DFT results

Formula, Symmetry, System, Functional, Remark, WF [eV]
ScMoC2, -, "(11-20) thin film, ~8 Å thick, indexed on the ordered crystal's axes, outermost Sc replaced by Y", r²SCAN, doubtful, 3.11
IrCu, -, "(110) film, about 8 Å thick ({110} on the underlying tetragonal axes), with Ag for the outermost Cu", DFT-LDA, -, 5.43
monoclinic Ag3Zn3Al2, C2/m, "(010) slab, t_film = 9.1 Å", r²SCAN, -, 4.49
YCuSb2, P4/nmm, "(100) surface, 8.5 Å film", TASK, -, 3.86
tetragonal CeOBiS2, P4/nmm, "(100) slab, t_film = 8.0 Å", GGA-PBEsol, -, 3.81
LaRu2B2, -, "(010) thin film, about 9 Å thick, with yttrium in place of the outermost lanthanum", HISS, -, 4.13
hexagonal LaAuGe, P-6m2, "(11-20) slab, t_film = 4.4 Å", HSE, -, 3.48
tetragonal HfTaAg, P4/nmm, "(110) slab, t_film = 14.4 Å", GGA-PBEsol, -, 4.50
tetragonal Hf3RuZn2, P4/mmm, "(110) slab, t_film = 4.6 Å", N12, -, 3.79
Se, -, "(001) thin film, about 11 Å thick, with tellurium in place of the outermost selenium", r²SCAN+D3(BJ), "doubtful: the cells may differ in a second way, such as a distortion that only some of them made, so their differences needn't come from the stated change", 5.22
tetragonal Hf2CrIn, P4/mmm, "(110) slab, t_film = 9.2 Å", GGA-PBEsol, "doubtful: the cells may be in different spin or electronic states, so their differences needn't come from the stated change", 4.47
WIr2Ga, -, "(110) thin film, approximately 10 Å thick", HSE, -, 4.73
ReSeTe, F-43m, "(001) surface, 15.3 Å film", HSE03+SOC, -, 4.66
monoclinic Ca4Rh2Zn3, C2/m, "(001) slab, t_film = 13.1 Å", SG4, -, 2.71
orthorhombic Au5Ag, Cmmm, "(010) slab, t_film = 12.4 Å", r²SCAN, doubtful, 4.96
trigonal MoAlN2, P3m1, "(11-20) slab, t_film = 4.5 Å", r²SCAN+SOC, -, 3.35
orthorhombic Y4ZnGa3, Imm2, "(010) slab, t_film = 6.4 Å", r²SCAN, -, 3.36
orthorhombic ScPtGaAl, Cmc2_1, "(110) slab, t_film = 11.5 Å", r²SCAN, -, 3.38
trigonal Ti3MoAl2, P-3m1, "(10-10) slab, t_film = 3.9 Å", r²SCAN+rVV10+SOC, -, 4.07
tetragonal Sc4ZrAg5, P4/mmm, "(110) slab, t_film = 7.1 Å", GGA-PBEsol, -, 3.65
orthorhombic Mg2Au3Ag3, Immm, "(100) slab, t_film = 9.6 Å", r²SCAN, doubtful, 4.26
monoclinic UAg2Tl2Se4, C2/m, "(010) slab, t_film = 4.2 Å", DFT-LDA, -, 4.81
rhombohedral Ta6Mo, R-3, "(10-10) slab, t_film = 10.5 Å", r²SCAN, -, 4.36
LaYO2Te, I4mm, "(100) surface, 6.0 Å film", GGA-PBEsol, -, 3.35